First-principles data

compound & system & method & remark & result \\
\hline
pristine NiSi(010) in the Pnma setting, where b is the smallest lattice parameter & reaction Ru(tmm)(CO)3 → Ru(tmm)(CO)2* + CO* (Ru(tmm)(CO)3 = tricarbonyl(trimethylenemethane)ruthenium) at a full inhibitor layer of butanethiol (bound by BuSH → C4H9S* + H*; 4.4 per nm²), less one molecule per cell,, in-plane cell area 1.13 nm², pressure of the gas 10 Pa & transition-state theory on optB88-vdW//r²SCAN+rVV10 & not checked against measurements; the reference layer relaxed to a lower form; the slab has a lower form; with estimated vibrations & Arrhenius activation energy of the reaction from the adsorbed state (250 °C) 2.16 eV; log10 of the rate constant of the reaction from the adsorbed state in s⁻¹ (250 °C) -9.8; log10 of the reverse rate constant in s⁻¹ (250 °C) 0.3; log10 of the forward rate per site in s⁻¹, ignoring the reverse reaction (250 °C) -20.7 \\
amorphous SiO2 with 4.1 OH per nm² & reaction [C7H5O2]* + Ru(tmm)(CO)3 → [C7H5O2]Ru(tmm)(CO)2* + CO (Ru(tmm)(CO)3 = tricarbonyl(trimethylenemethane)ruthenium) at a full inhibitor layer of benzoic acid (bound by PhCOOH + OH* → C7H5O2* + H2O; 3.4 per nm²), less one molecule per cell,, 1.45 nm² cell, gas at 10 Pa & transition-state theory on HSE06-D3(BJ)//r²SCAN+rVV10 & not checked against measurements; an unconfirmed saddle; one patch of a glass that a learned potential made; the slab has a lower form; with estimated vibrations & Arrhenius activation energy of the reaction from the adsorbed state (250 °C) 1.83 eV; log10 of the rate constant of the reaction from the adsorbed state in s⁻¹ (250 °C) -3.5; log10 of the reverse rate constant in s⁻¹ (250 °C) 7.9; log10 of the reaction probability per collision (250 °C) -13.8 \\
H/O/TiN(111) with a full O layer on the next-layer N sites and an H:O ratio of 1:3, H sitting on O & reaction O-H* + WCl5 → O-WCl4* + HCl, in-plane cell area 0.93 nm², pressure of the gas 10 Pa & transition-state theory on r²SCAN+rVV10 & this method missed its lab check on sticking probabilities; a lower path may exist; crowded by its periodic images; includes a surface proton's move; other bonds change too; the adsorbed molecule is an ion & Arrhenius activation energy of the reaction from the adsorbed state (250 °C) 1.08 eV; log10 of the prefactor of the reaction from the adsorbed state in s⁻¹ (250 °C) 13.6; log10 of the rate constant of the reaction from the adsorbed state in s⁻¹ (250 °C) 3.2 \\
amorphous Al$_{2}$O$_{3}$ with a surface F density of 7.2 nm⁻² & reaction Ru(PhEt)(Et-chd) → Ru(PhEt)* + Et-chd (Ru(PhEt)(Et-chd) = (1-ethyl-1,4-cyclohexadiene)(ethylbenzene)ruthenium), in-plane cell area 1.11 nm², pressure of the gas 10 Pa & transition-state theory on rev-vdW-DF2//r²SCAN+rVV10 & this method missed its lab check on sticking probabilities; a higher saddle may lie on the way; a lower path may exist; crowded by its periodic images; one patch of a glass that a learned potential made; the saddle may be that of another motion; the slab has a lower form & Arrhenius activation energy of the reaction from the adsorbed state (250 °C) 2.25 eV; log10 of the rate constant of the reaction from the adsorbed state in s⁻¹ (250 °C) -6.1; log10 of the reverse rate constant in s⁻¹ (250 °C) 9.8; log10 of the reaction probability per collision (250 °C) -13.7 \\
clean (0001) surface of ruthenium & reaction Ru(acac)3 → C15H20O6Ru* + H* (by C-H scission; Ru(acac)3 = tris(acetylacetonato)ruthenium) at a full inhibitor layer of bis(dimethylamino)dimethylsilane (bound by SiMe2(NMe2)2 → SiC6H17N2* + ½ H2; 1.9 per nm²), in-plane cell area 1.57 nm², pressure of the gas 10 Pa & transition-state theory on optB88-vdW//r²SCAN+rVV10 & not checked against measurements; with estimated vibrations & Arrhenius activation energy of the reaction from the adsorbed state (250 °C) 0.66 eV; log10 of the rate constant of the reaction from the adsorbed state in s⁻¹ (250 °C) 2.7; log10 of the reverse rate constant in s⁻¹ (250 °C) 6.7; log10 of the reaction probability per collision (250 °C) -4.3 \\
W(110), with half a layer of O in threefold hollows (2×1) & reaction [C4H9S]* + HfCl4 → Cl* + [C4H9S]HfCl3* at a full inhibitor layer of butanethiol (bound by BuSH → C4H9S* + ½ H2; 5.3 per nm²), less one molecule per cell,, 1.70 nm² cell, gas at 10 Pa & transition-state theory on optB88-vdW//r²SCAN+rVV10 & not checked against measurements; from a constrained structure, not a true saddle; the reference layer relaxed to a lower form; the top may be a constrained point on the way into the layer; with estimated vibrations & Arrhenius activation energy of the reaction from the adsorbed state (250 °C) 1.33 eV; log10 of the rate constant of the reaction from the adsorbed state in s⁻¹ (250 °C) -0.1; log10 of the reverse rate constant in s⁻¹ (250 °C) -0.4; log10 of the forward rate per site in s⁻¹, ignoring the reverse reaction (250 °C) -7.1 \\
amorphous WO$_{3}$ surface bearing 4.1 OH groups per square nanometer, a model of the native oxide on W metal & reaction Ru(tmm)(CO)3 → Ru(tmm)(CO)2* + CO (Ru(tmm)(CO)3 = tricarbonyl(trimethylenemethane)ruthenium) at a full inhibitor layer of 3-hexyne (bound by hexyne + H* → C6H11*; 2.7 per nm²), less one molecule per cell,, in-plane cell area 1.46 nm², pressure of the gas 10 Pa & transition-state theory on rev-vdW-DF2//r²SCAN+rVV10 & not checked against measurements; from a constrained structure, not a true saddle; one patch of a glass that a learned potential made; with estimated vibrations & Arrhenius activation energy of the reaction from the adsorbed state (250 °C) 2.06 eV; log10 of the rate constant of the reaction from the adsorbed state in s⁻¹ (250 °C) -6.8; log10 of the reverse rate constant in s⁻¹ (250 °C) 7.7; log10 of the reaction probability per collision (250 °C) -19.8 \\
hydroxyl-covered ($\bar{1}$11) face of monoclinic-phase HfO$_{2}$ with 2.3 singly coordinated and 2.3 bridging OH species per nm² & reaction Ru(dmbd)(CO)3 → RuC9H10O3* (in which the surface's O-H bond parts; Ru(dmbd)(CO)3 = tricarbonyl(2,3-dimethylbutadiene)ruthenium), in-plane cell area 1.31 nm², pressure of the gas 10 Pa & transition-state theory on HSE06-D3(BJ)//r²SCAN+rVV10 & r2SCAN+rVV10 missed its lab check on sticking probabilities & Arrhenius activation energy of the reaction from the adsorbed state (250 °C) 0.84 eV; log10 of the rate constant of the reaction from the adsorbed state in s⁻¹ (250 °C) 3.7; log10 of the reverse rate constant in s⁻¹ (250 °C) 5.9; log10 of the forward rate per site in s⁻¹, ignoring the reverse reaction (250 °C) -1.3 \\
AlN(0001) with a mixed 3:1 NH$_{2}$:NH$_{3}$ termination, one group on every top Al atom & reaction Mo(PhEt)2 → Mo(PhEt)* + PhEt (Mo(PhEt)2 = bis(ethylbenzene)molybdenum), in-plane cell area 1.00 nm², pressure of the gas 10 Pa & transition-state theory on r²SCAN+rVV10 & this method missed its lab check on sticking probabilities; a higher saddle may lie on the way; a lower path may exist; an unconfirmed saddle; from a constrained structure, not a true saddle; the polar slab has an unscreened field & Arrhenius activation energy of the reaction from the adsorbed state (250 °C) 2.00 eV; log10 of the prefactor of the reaction from the adsorbed state in s⁻¹ (250 °C) 14.2; log10 of the rate constant of the reaction from the adsorbed state in s⁻¹ (250 °C) -5.0 \\
bare Mo(110) & reaction Ta(NtBu)(NMe2)3 → C10H26N4Ta* + H* (by C-H scission; Ta(NtBu)(NMe2)3 = (tert-butylimido)tris(dimethylamido)tantalum) at a full inhibitor layer of (dimethylamino)trimethylsilane (bound by SiMe3(NMe2) → SiC5H14N* + ½ H2; 2.0 per nm²), 1.54 nm² cell, gas at 10 Pa & transition-state theory on optB88-vdW//r²SCAN+rVV10 & not checked against measurements; with estimated vibrations & Arrhenius activation energy of the reaction from the adsorbed state (250 °C) 1.32 eV; log10 of the rate constant of the reaction from the adsorbed state in s⁻¹ (250 °C) -3.0; log10 of the reaction probability per collision (250 °C) -14.8 \\
Co(0001)-(1×1)-H with H in fcc sites & reaction Mo(CO)6 → Mo(CO)5* + CO*, in-plane cell area 0.84 nm², pressure of the gas 10 Pa & transition-state theory on rev-vdW-DF2//r²SCAN+rVV10 & this method missed its lab check on sticking probabilities; another reaction may be faster & Arrhenius activation energy of the reaction from the adsorbed state (250 °C) 1.31 eV; log10 of the rate constant of the reaction from the adsorbed state in s⁻¹ (250 °C) -0.6; log10 of the reverse rate constant in s⁻¹ (250 °C) 5.5; log10 of the forward rate per site in s⁻¹, ignoring the reverse reaction (250 °C) -10.5 \\
clean (100) surface of copper & reaction [C4H9S]* + HfCl4 → Cl* + [C4H9S]HfCl3 at a full inhibitor layer of butanethiol (bound by BuSH → C4H9S* + ½ H2; 5.9 per nm²), in-plane cell area 1.01 nm², pressure of the gas 10 Pa & transition-state theory on optB88-vdW//r²SCAN+rVV10 & not checked against measurements; a higher saddle may lie on the way; from a constrained structure, not a true saddle; the true top may be higher; with estimated vibrations & Arrhenius activation energy of the reaction from the adsorbed state (250 °C) 2.42 eV; log10 of the rate constant of the reaction from the adsorbed state in s⁻¹ (250 °C) -10.3; log10 of the reaction probability per collision (250 °C) -23.5 \\